DFT results

Crystal	Space group	Case	Method	Remark	Result
NiWO$_4$	C2/m, monoclinic	Sb$_{Ni}$ center (site 2 of 2), 1 in 4	GGA-PBEsol	-	net μ$_{spin}$ per cell 5 μB; maximum atom-resolved spin moment 1.419 μB
K4Cu2SbBi	Amm2	Sn substituting for Sb, 1 in 4	HSE	doubtful	net μ$_{spin}$ per cell 0.500 μB; maximum atom-resolved spin moment 0.090 μB
BaCoO$_2$	P3$_1$21, trigonal	V$_{Co}$[0] center, 36-atom cell	r²SCAN+rVV10	-	net μ$_{spin}$ per cell 26 μB; maximum atom-resolved spin moment 2.571 μB
Rb$_2$PoBr$_6$	Fm$\bar{3}$m, cubic	Sb$_{Po}$ center, 1 in 4	LDA	-	net μ$_{spin}$ per cell 0.942 μB; maximum atom-resolved spin moment 0.149 μB
L12-ordered CrPt$_3$	-	Bi$_{Cr}$ center, 1 in 8	HSE	doubtful	net μ$_{spin}$ per cell 24.27 μB
ZrSn$_4$Se$_{10}$	P$\bar{3}$m1, trigonal	V$_{Sn}$[0] center (site 2 of 2), 45-atom cell	TASK	doubtful: the cell's symmetry or starting geometry may have kept it from a lower structure	net μ$_{spin}$ per cell 0.222 μB; maximum atom-resolved spin moment 0.058 μB
SiO$_2$	I$\bar{4}$2d, tetragonal	Pt$_{Si}$ center, 1 in 16	TASK	-	net μ$_{spin}$ per cell 1.999 μB; maximum atom-resolved spin moment 1.028 μB
CsNbP$_2$O$_8$	C2/m, monoclinic	F$_{O}$ center (site 1 of 3), 1 in 24	r²SCAN	-	net μ$_{spin}$ per cell 1 μB; maximum atom-resolved spin moment 0.203 μB